{"compound": "single O atom inserted into amorphous Cu50Ta50", "system": "no ZPVE, mean of per-cell values", "method": "r2SCAN", "remark": "not checked against measurements; the glass itself settled at a site, which makes this unsure; a most stable site has a host atom moved to another place, and a lower one may have been missed; a learned potential made the glass", "solution energy at the most stable site (per atom, from triplet O2 gas) [eV]": -4.18}
{"compound": "an extra F atom in amorphous Ru37Ta37N26", "system": "mean over cells, without zero-point energy", "method": "r2SCAN", "remark": "not checked against measurements; a most stable site has a host atom moved to another place, and a lower one may have been missed; a learned potential made the glass", "solution energy at the most stable site (per atom, from F2 gas) [eV]": -3.45}
{"compound": "an extra Cl atom in amorphous Ru72B28", "system": "mean over cells, without zero-point energy", "method": "r2SCAN", "remark": "not checked against measurements; a most stable site has a host atom moved to another place, and a lower one may have been missed; a site's energy may be too low, if the glass itself settled; a cell of the glass isn't fully settled; a learned potential made the glass", "solution energy at the most stable site (per atom, from Cl2 gas) [eV]": 1.89}
{"compound": "single Ar atom inserted into amorphous Ru50Ta50", "system": "no ZPVE, mean of per-cell values", "method": "PBEsol on rescaled r2SCAN geometries", "remark": "not checked against measurements; a site's energy may be too low, if the glass itself settled; a most stable site has a host atom moved to another place, and a lower one may have been missed; a learned potential made the glass", "solution energy at the most stable site (per atom, from Ar gas) [eV]": 6.02}